Compound  Symmetry  Functional  Remark  Result
SnP<sub>2</sub>Se<sub>3</sub>S<sub>3</sub>  R3  r²SCAN+rVV10  -  elastic stiffness constant C<sub>15</sub> 2.5 GPa
Au5In3  Cmcm  DFT (r2SCAN)  -  imaginary part of the interband dielectric function at 0.5 eV 148; imaginary part of the interband dielectric function at 0.75 eV 88; imaginary part of the interband dielectric function at 1 eV 67; imaginary part of the interband dielectric function at 1.25 eV 51; imaginary part of the interband dielectric function at 1.5 eV 36; imaginary part of the interband dielectric function at 2 eV 18
Fe<sub>2</sub>Sb  P4/nmm  DFT (r2SCAN)  -  worst-axis ρ<sub>0λ</sub> 59.5 ×10⁻¹⁶ Ω m²
Dy2Co3Si5  Ibam  DFT (r2SCAN)  -  mean atoms-in-molecules (AIM) basin volume for Dy 14.9 Å3; mean atoms-in-molecules (AIM) basin volume for Co 14.0 Å3; mean atoms-in-molecules (AIM) basin volume for Si 14.8 Å3
CuOsF6  R-3  DFT (r2SCAN)  -  on-site magnetic moment m_Cu 0.45 μB; on-site magnetic moment m_Os 1.22 μB; on-site magnetic moment m_F 0.10 μB
SrGa2Sn4  Cmmm  DFT (r2SCAN)  -  spectral width of the hyperbolic regime 0.00 eV; average interband contribution to Im(ε) in the 800–2500 nm range 44
MnFeCo<sub>2</sub>  Imm2  DFT (r2SCAN)  metallic, and in good metals electrons carry most of the heat  Pugh ratio (K/G) 1.63; longitudinal wave speed c<sub>L</sub> 6.25 km s⁻¹; sound velocity v<sub>T</sub> (shear mode) 3.64 km s⁻¹; Debye-averaged speed of sound 4.03 km s⁻¹; Debye characteristic temperature 528 K; minimal lattice thermal conductivity (k<sub>min</sub>) 1.5 W/m·K
SrBi<sub>2</sub>Nb<sub>2</sub>O<sub>9</sub> (strontium bismuth niobate)  Cmc2<sub>1</sub>  DFT (r2SCAN)  -  average Sr Bader charge 1.63 e; average Bi Bader charge 1.98 e; average Nb Bader charge 2.86 e; average O Bader charge -1.26 e
CaLa<sub>7</sub>Sc<sub>8</sub>O<sub>24</sub>  Pm  hybrid DFT (HSE06)  -  maximum absolute site-projected moment within O spheres 0.12 μB
Y2Ni4In3  Cmce  DFT (r2SCAN)  -  N(E<sub>F</sub>) 0.59 per eV per atom
Fr<sub>3</sub>Ag<sub>2</sub>Br<sub>7</sub>  I4/mmm  r²SCAN+rVV10  -  R(450 nm) 3 %; R(550 nm) 2 %; R(633 nm) 14 %; R(650 nm) 15 %
Li2Y2US6  C2/m  DFT (r2SCAN)  -  hole effective mass along a direction 12° from [101] 24 m0; hole effective mass along the b axis 47 m0
Bi2MgRhO6  P21/c  DFT (r2SCAN)  -  Pugh ratio (K/G) 1.66; longitudinal wave speed c<sub>L</sub> 4.74 km s⁻¹; sound velocity v<sub>T</sub> (shear mode) 2.74 km s⁻¹; Debye-averaged speed of sound 3.04 km s⁻¹; Debye characteristic temperature 393 K; minimal lattice thermal conductivity (k<sub>min</sub>) 1.1 W/m·K
Sr12Cu6In  Im-3  DFT (r2SCAN)  -  imaginary part of the interband dielectric function at 0.5 eV 79; imaginary part of the interband dielectric function at 0.75 eV 45; imaginary part of the interband dielectric function at 1 eV 25; imaginary part of the interband dielectric function at 1.25 eV 17; imaginary part of the interband dielectric function at 1.5 eV 13; imaginary part of the interband dielectric function at 2 eV 12
Li<sub>4</sub>PbRhO<sub>6</sub>  C2  DFT (r2SCAN)  -  J<sub>s</sub> 0.096 T
LaNi6Sn6  Immm  DFT (r2SCAN)  -  bare Drude plasma energy 3.02 eV; smallest eigenvalue of the unscreened plasma frequency tensor 2.54 eV; lowest plasmon energy 15.14 eV; solar absorptance of an opaque sample 46 %; T<sub>lum</sub> (film thickness 10 nm) 25 %; spectral width of the hyperbolic regime 0.00 eV
SrCuNi2F8  Cmmm  r²SCAN+U  -  average volume per atom 13.1 Å3/atom
Ba<sub>4</sub>Mn<sub>3</sub>O<sub>7</sub>(BO<sub>3</sub>)  Amm2  r²SCAN+U  -  magnetic moment 0.00 Bohr magnetons per atom
Y<sub>3</sub>PtAl<sub>3</sub>  C2/m  DFT (r2SCAN)  -  imaginary part of the interband dielectric function at 3 eV 8.1; imaginary part of the interband dielectric function at 5 eV 8.6
BaSrCdSbP  Cmc21  r²SCAN+rVV10  -  hull distance 6 meV/atom; cohesion energy 3.46 eV atom⁻¹; theoretical density 5.14 g/cm³; spin-orbit-corrected formation energy per atom -1.094 eV atom⁻¹
SnGe<sub>2</sub>S<sub>6</sub>  C2/c  r²SCAN+SOC  -  energy separation of the spin-split valence bands 0.00 meV; valence-band spin-splitting coefficient α 0.00 eV Å; spin-splitting energy ΔE (CB) 0.00 meV; conduction-band spin-splitting constant α 0.00 eV Å
Ag<sub>2</sub>CdPdCl<sub>6</sub>  P1  r²SCAN+rVV10  -  hull distance 55 meV/atom; cohesion energy 2.85 eV atom⁻¹; theoretical density 4.62 g/cm³
Ti<sub>2</sub>VMo  F-43m  DFT (r2SCAN)  -  first-neighbor distance r(Ti–Mo) 2.74 angstrom; first-neighbor distance r(Ti–V) 2.74 angstrom
CsInSb  C2/m  r²SCAN+rVV10  -  calculated minimum direct band gap 0.62 eV; bandgap calculated with spin–orbit coupling (SOC) 0.35 eV
Rb<sub>2</sub>NiBr<sub>5</sub>  I4mm  r²SCAN+U+rVV10  -  formation energy per atom -1.18 eV atom⁻¹
CsKCa<sub>2</sub>Bi<sub>2</sub>  P4mm  r²SCAN+rVV10  -  mean atoms-in-molecules (AIM) basin volume for Cs 44.9 Å3; mean atoms-in-molecules (AIM) basin volume for K 28.4 Å3; mean atoms-in-molecules (AIM) basin volume for Ca 17.3 Å3; mean atoms-in-molecules (AIM) basin volume for Bi 72.6 Å3
CoRh5Ga4  P4/mmm  DFT (r2SCAN)  -  worst-axis ρ<sub>0λ</sub> 43.5 ×10⁻¹⁶ Ω m²
Sc2AuS  Cmcm  DFT (r2SCAN)  -  number of 3d electrons per scandium atom in filled states 1.9; band center ε_3d − E<sub>F</sub> of occupied Sc states -2.79 eV; number of 5d electrons per gold atom in filled states 9.5; band center ε_5d − E<sub>F</sub> of occupied Au states -5.41 eV; number of 3p electrons per sulfur atom in filled states 4.8; band center ε_3p − E<sub>F</sub> of occupied S states -5.31 eV
BaCu<sub>6</sub>Te<sub>6</sub>Se  P2  DFT (r2SCAN)  -  number of 5p electrons per tellurium atom in filled states 4.6; band center ε_5p − E<sub>F</sub> of occupied Te states -3.56 eV; number of 4p electrons per selenium atom in filled states 5.0; band center ε_4p − E<sub>F</sub> of occupied Se states -4.02 eV
Ca(HSeO3)2·H2O  P-1  DFT (r2SCAN)  -  calcium electric field gradient (V<sub>zz</sub>) -1.95 ×10²¹ V/m²; η of the EFG at Ca 0.06; magnitude of C<sub>Q</sub>(Ca) 1.92 MHz; highest-frequency Ca NQR line 0.412 MHz
ScZr<sub>2</sub>Rh<sub>5</sub>  Pbam  DFT (r2SCAN)  -  orbital-resolved DOS at E<sub>F</sub> for Sc 3d (eV⁻¹ per Sc atom) 0.20; orbital-resolved DOS at E<sub>F</sub> for Zr 4d (eV⁻¹ per Zr atom) 0.37; orbital-resolved DOS at E<sub>F</sub> for Rh 4d (eV⁻¹ per Rh atom) 0.69
La<sub>2</sub>Rh<sub>2</sub>Ir<sub>3</sub>B<sub>4</sub>  Fmmm  DFT (r2SCAN)  -  boron electric field gradient (V<sub>zz</sub>) 0.84 ×10²¹ V/m²; η of the EFG at B 0.67; magnitude of C<sub>Q</sub>(B) 0.822 MHz; highest-frequency B NQR line 0.441 MHz